DFT results

Within AM05, the (11-20) surface of θ-TaN (P-6m2) (8.9 Å film) is found to have a density of states within about 0.2 eV of the Fermi level of 0.518 states/eV per atom.
B27 titanium monosilicide was studied in DFT (r2SCAN), where its density of states within about 0.2 eV of the Fermi level equals 0.281 states/eV per atom.
L12 FePd3 was studied in DFT-PBE (remark: doubtful), where its density of states within about 0.2 eV of the Fermi level equals 0.915 states/eV per atom.
Within DFT-PBEsol, the (100) Mo5W surface (No. 10) (8.2 Å slab) is found to have a density of states within about 0.2 eV of the Fermi level of 0.757 states/eV per atom.
NbScC2 (No. 166) was studied in DFT-PBEsol, where its density of states within about 0.2 eV of the Fermi level equals 0.161 states/eV per atom and its mean Fermi velocity equals 5.363 10⁵ m/s.
the (101) Pb2Pd surface (No. 140) (8.9 Å slab) was studied in DFT-PBEsol, where its density of states within about 0.2 eV of the Fermi level equals 0.556 states/eV per atom.
the (100) NiCoFe surface (No. 107) (6.1 Å slab) was studied in DFT (r2SCAN), where its density of states within about 0.2 eV of the Fermi level equals 0.756 states/eV per atom, its spin polarisation near the Fermi level equals -66.73 % and its largest spin moment on one atom equals 3.073 μB.
Within r2SCAN+D3(BJ), a (0001) film of Te (about 12 Å thick, with S for the outermost Te) (remark: doubtful) is found to have a density of states within about 0.2 eV of the Fermi level of 0.080 states/eV per atom.